DFT results

Formula & Symmetry & Case & Theory & Remark & Result \\
\hline
ZrTa$_2$SnSe$_8$ & P2/m & -1% uniaxial strain along [010] & r2SCAN+rVV10 & - & energy relative to the unstrained cell 0.938 meV/atom; uniaxial stress, positive in tension -1.185 GPa \\
rock-salt ScSe & Fm-3m & -4.5% biaxial strain in the (111) plane, other dimensions held & SevenNet-0 (machine-learned potential) & - & energy relative to the unstrained cell 53.42 meV/atom; mean in-plane stress, positive in tension -10.16 GPa \\
Pd$_2$Ge & P4/nmm & +2.4% biaxial strain in the (001) plane & PET-MAD-S 1.6 (machine-learned potential) & - & energy relative to the unstrained cell 12.28 meV/atom; mean in-plane stress, positive in tension 5.018 GPa \\
Sr$_3$Al$_2$O$_6$ & I4/mmm & +1.2% biaxial strain in the (100) plane & rigid-ion Morse (force field) & - & energy relative to the unstrained cell 1.019 meV/atom; mean in-plane stress, positive in tension 1.014 GPa \\
Ta$_2$Co$_2$Al & P4/mbm & -1.5% biaxial strain in the (001) plane & DFT (r2SCAN) & doubtful & energy relative to the unstrained cell 5.364 meV/atom \\
InAu$_2$Sb & P4/mmm & +1% uniaxial strain along [100] & DFT (r2SCAN) & doubtful: the k-mesh, or the interpolation on it, may be too coarse & energy relative to the unstrained cell 0.334 meV/atom; uniaxial stress, positive in tension 0.373 GPa \\
La$_4$Bi$_3$Te & P2/c & +1% biaxial strain in the (100) plane, other dimensions held & MACE-MPA-0 (machine-learned potential) & - & energy relative to the unstrained cell 2.469 meV/atom; mean in-plane stress, positive in tension 1.069 GPa \\
AlGaP2Te4Se4 & P1 & +1% uniaxial strain along [100] & MACE-MPA-0 (machine-learned potential) & - & energy relative to the unstrained cell 0.284 meV/atom; uniaxial stress, positive in tension 0.289 GPa \\
Si$_4$CSn$_3$ & Pmm2 & +2% biaxial strain in the (001) plane, other dimensions held & GFN1-xTB (tight binding) & - & energy relative to the unstrained cell 8.986 meV/atom; mean in-plane stress, positive in tension 3.305 GPa \\
Os$_2$PO$_5$ & I4$_1$/amd & -2% uniaxial strain along [001] & DFT (PBEsol) & doubtful & energy relative to the unstrained cell 2.041 meV/atom \\
HfRhP & Pnma & +3% biaxial strain in the (001) plane, other dimensions held & SevenNet-0 (machine-learned potential) & - & energy relative to the unstrained cell 28.20 meV/atom; mean in-plane stress, positive in tension 9.126 GPa \\
In$_4$Ga$_2$AlAs$_7$ & C2 & +1.6% biaxial strain in the (001) plane, other dimensions held & DFT (PBEsol) & - & energy relative to the unstrained cell 5.146 meV/atom; mean in-plane stress, positive in tension 2.089 GPa \\
SrPbSn$_2$O$_6$ & I-42m & +1.5% biaxial strain in the (100) plane & PET-MAD-S 1.6 (machine-learned potential) & - & energy relative to the unstrained cell 5.351 meV/atom; mean in-plane stress, positive in tension 4.168 GPa \\
MgBeSi$_2$As$_4$ & I-4 & -1% biaxial strain in the (001) plane & MACE-MPA-0 (machine-learned potential) & - & energy relative to the unstrained cell 1.200 meV/atom; mean in-plane stress, positive in tension -0.885 GPa \\
La$_2$Ir$_4$GeSi$_3$ & P-4m2 & -3.6% biaxial strain in the (001) plane, other dimensions held & PET-OMat-S (machine-learned potential) & - & energy relative to the unstrained cell 56.87 meV/atom; mean in-plane stress, positive in tension -15.37 GPa \\
In$_5$GaAlN$_7$ & R3m & -1.5% uniaxial strain along [0001], other dimensions held & DFT (r2SCAN) & - & energy relative to the unstrained cell 3.703 meV/atom; uniaxial stress, positive in tension -6.436 GPa \\